First-principles data

At the rev-vdW-DF2//r2SCAN+rVV10 level, the reaction [C2F3O2]* + Ru(tmm)(CO)3 → [C2F3O2]Ru(tmm)(CO)2* + CO (Ru(tmm)(CO)3 = tricarbonyl(trimethylenemethane)ruthenium) at a full inhibitor layer of CF3COOH (bound by CF3COOH + NH2* → C2O2F3* + NH3; 3.4 per nm²), less one molecule per cell, on amorphous Si3N4 with 4.3 NH2 and 4.3 NH per nm² (1.16 nm² cell) (remark: not checked against measurements; its edge-sharing tetrahedra may be unusually reactive; one patch of a glass that a learned potential made; the slab has a lower form) shows a reaction energy to the adsorbed products, relative to the separated reactants of 1.08 eV.
According to rev-vdW-DF2, the reaction Rh(acac)2* + O* → Rh(acac)* + CH3C(O)2CHC(CH3)O* on Rh(111) (acac: acetylacetonate) (remark: this method puts whole depositions too far uphill) has an energy of reaction with all species adsorbed separately of 1.70 eV.
At the RPBE//r2SCAN+rVV10 level, the reaction In(CH3)2* → InCH3* + CH3* (decomposition of an adsorbed fragment; the group's CH3 moves to a surface Ge atom that is three or more bonds from its site, and its In atom bonds to a surface Ge atom that is two bonds from its site) at the two atoms of one dimer (Ge-In(CH3)2 and Ge-CH3) on Ge-terminated Si(001)-(2×1), clean apart from the reaction site, with Ge as the top atomic layer (cell cross-section 2.36 nm² parallel to the surface) (remark: not checked against measurements) shows a ΔEr (product at best site found) of -0.57 eV.
According to optB88-vdW//r2SCAN+rVV10, the reaction Ru(tmm)(CO)3 → Ru(tmm)(CO)2* + CO* (Ru(tmm)(CO)3 = tricarbonyl(trimethylenemethane)ruthenium) at a full inhibitor layer of pentanenitrile (bound by BuCN → C5H8N* + ½ H2; 2.5 per nm²) on clean (0001) facet of Ru (cell footprint 1.57 nm²) (remark: not checked against measurements; the inhibitors move aside, over an unknown barrier) has a reaction energy to the adsorbed products, relative to the separated reactants of -0.50 eV.
At the rev-vdW-DF2 level, the reaction CCHCH(O)CHC* → CCHCHCHC* + O* on Ir(111) (remark: not checked against measurements) shows an energy of reaction with all species adsorbed separately of -0.71 eV.
At the r2SCAN+rVV10 level, the reaction OH* + BuPO3H2 → O2P(OH)Bu* + H2O (BuPO3H2 = butylphosphonic acid) on wurtzite CoO(0001) with 5.7 bridging OH per nm² (a model of native cobalt oxide) (cell footprint 1.40 nm²) (remark: not checked against measurements) shows a reaction energy to the adsorbed products, relative to the separated reactants of -2.73 eV, an energy of the separated products relative to the separated reactants of -1.37 eV and a reaction energy for desorption of the gaseous product of 1.36 eV.
According to optB88-vdW//rev-vdW-DF2, the reaction HCOOH* + O* → HCOO* + OH* on the W(110) surface (remark: not checked against measurements) has an energy of reaction with all species adsorbed separately of 0.20 eV.
At the r2SCAN+rVV10//rev-vdW-DF2 level, CH3C(C)O* → CH2C(C)O* + H* on Mo(110) (remark: not checked against measurements) shows an energy of reaction with all species adsorbed separately of -0.32 eV.
At the ωB97M-V//r2SCAN+rVV10 level, the reaction CH3* + H* → CH4(g) (recombinative desorption) at two neighbouring top atoms (Sc-CH3 and Ga-H) on otherwise H-covered GaN(0001) (H on three top atoms in four, 1.05 nm² cell) (remark: not checked against measurements) shows a ΔE to the non-interacting products (reaction energy) of 1.12 eV.
At the RPBE//rev-vdW-DF2 level, the Ni(111) surface reaction Cp → cyclo[CCHCHCHCH] + H (all species adsorbed) (remark: not checked against measurements) shows an energy of reaction with all species adsorbed separately of 0.74 eV.
At the HSE06-D3(BJ)//r2SCAN+rVV10 level, the etch step HCl(g) → Cl (on 2 Sr) + H (on 1 O) (HCl splitting its H-Cl bond, starting over Sr and O) on adsorbate-free, SrO-terminated (001) slab of tetragonal SrTiO3 (simulation cell with a 1.21 nm² cross-section parallel to the surface) (remark: not checked against measurements) shows a ΔE from the separated reactants to the product of -2.83 eV.
At the rev-vdW-DF2 on r2SCAN+rVV10 geometries level, the reaction Al-O + NH3 → Al-NH2 + H-O of one molecule with one Al-O bond in Al2O3 (amorphous) (one bond chosen for a low-lying TS, d(Al–O) = 1.88 Å, ∠Al–O–Al = 94° and 131° from this bond, 5 O on the attacked Al, 3 Al on the leaving O) (remark: the same calculation in r2SCAN+rVV10 missed its lab check on reaction energies; a learned potential made the glass; other bonds change too; the search is unsure in glasses with a metal; the attacked bond doesn't fully break) shows a ΔrE relative to the infinitely separated molecule and glass, negative if exoergic of 0.38 eV.
According to rev-vdW-DF2//r2SCAN+rVV10, the etch step (*Si)3SiF + H2O2(g) → (*Si)2SiF(OH) + *Si(OH) (H2O2 breaking the Si-Si back bond) on Si(111) with one H on each top Si atom (simulation cell with a 1.15 nm² cross-section parallel to the surface) (remark: not checked against measurements) has a ΔE from the separated reactants to the product of -3.43 eV.
At the optB88-vdW//rev-vdW-DF2 level, the surface reaction MoO(NH)(OH)(ads) + H(ads) → MoO(NH)(ads) + H2O(ads) on Mo/N-terminated β-Mo2N(001) (remark: this method puts whole depositions too far uphill) shows an energy of reaction with all species adsorbed separately of 0.62 eV.
At the rev-vdW-DF2 on r2SCAN+rVV10 geometries level, the reaction Si-O + H2O → Si-OH + H-O of one molecule with one Si-O bond in amorphous CaMgSi2O6 (at one 1.7 Å bond picked for a low transition state, with the attacked Si bonded to 5 O, and the leaving O to 2 Si at an angle of 126° to the bond) (remark: the same calculation in r2SCAN+rVV10 missed its lab check on reaction energies; a learned potential made the glass; other bonds change too; the search is unsure in glasses with a metal) shows a ΔrE relative to the infinitely separated molecule and glass, negative if exoergic of -0.69 eV.
According to r2SCAN+rVV10, the reaction O-H* + Hf(MeCp)2Me(OMe) → O-Hf(MeCp)2Me* + MeOH (Hf(MeCp)2Me(OMe) = methoxo(methyl)bis(methylcyclopentadienyl)hafnium) at a full inhibitor layer of (dimethylamino)trimethylsilane (bound by SiMe3(NMe2) + H* → SiC3H9* + C2H7N; 2.8 per nm²), less one molecule per cell, on amorphous SiO2 with 4.1 OH per nm² (1.45 nm² cell) (remark: not checked against measurements; one patch of a glass that a learned potential made; the separated products may be too high; the slab has a lower form) has an energy of the separated products relative to the separated reactants of 0.29 eV.
According to r2SCAN+rVV10//rev-vdW-DF2, the reaction AlH(Me-amd)* → AlH* + Me-amd* on Al/Co-terminated CoAl(110) (Me-amd: N,N'-dimethylacetamidinate) (remark: this method puts whole depositions too far uphill; the slab's lower magnetic state isn't used) has an energy of reaction with all species adsorbed separately of 0.78 eV.
At the rev-vdW-DF2 level, the reaction Rh(C2H5)Cl2* → Rh(C2H4)Cl2* + H* on Al/Rh-terminated RhAl(110) (remark: this method puts whole depositions too far uphill) shows an energy of reaction with all species adsorbed separately of -0.19 eV.
At the optB88-vdW//rev-vdW-DF2 level, the formation of SiN(C(CH3)(NCH(CH3)2))(CH(CH3)2)* and Cl* from SiClN(C(CH3)(NCH(CH3)2))(CH(CH3)2)* on the NiSi(111) surface terminated by Ni and Si atoms (remark: not checked against measurements; the surface itself rearranges) shows an energy of reaction with all species adsorbed separately of -0.76 eV.
At the RPBE//rev-vdW-DF2 level, the reaction Ti(CH2)* → Ti* + CH2* on Al-terminated Al3Ti(110) (remark: this method puts whole depositions too far uphill; the program warned about an electronic state) shows an energy of reaction with all species adsorbed separately of 0.61 eV.
At the r2SCAN+rVV10//rev-vdW-DF2 level, the reaction SiH2Br* → SiH2* + Br* on Si-terminated TaSi2(10-12) (remark: not checked against measurements) shows an energy of reaction with all species adsorbed separately of -0.57 eV.
At the rev-vdW-DF2 level, dissociation of adsorbed CH3CC into adsorbed CH2CC and an adsorbed H atom on Si-terminated MnP-type RhSi(011) (axes b < a < c) (remark: not checked against measurements) shows an energy of reaction with all species adsorbed separately of 0.76 eV.
According to ωB97M-V//r2SCAN+rVV10, the ligand transfer O* + PCl3 → O-PCl2* + Cl*, which hands Cl to a top Hf atom (originally bonded to 5 O) on uncovered amorphous HfO2 surface (simulation cell with a 1.19 nm² cross-section parallel to the surface) (remark: not checked against measurements; one patch of a glass that a learned potential made) has a ΔE from the separated reactants to the product of -3.09 eV and a ΔE (separated reactants → product, best site) of -3.71 eV.
According to ωB97M-V//r2SCAN+rVV10, the reaction SiCl2(g) → SiCl2* (addition to dangling bonds; the Si atom bridges the two sites) at two neighbouring atoms of a step's edge (bare Si and bare Si) on 4H-SiC(000-1) with single-bilayer steps and hydrogen passivation everywhere but the reaction site (cell cross-section 2.62 nm² parallel to the surface) (remark: not checked against measurements; a structure isn't fully relaxed; its electronic state is in doubt) has a ΔE_rxn from the separated reactants to the product of -3.53 eV.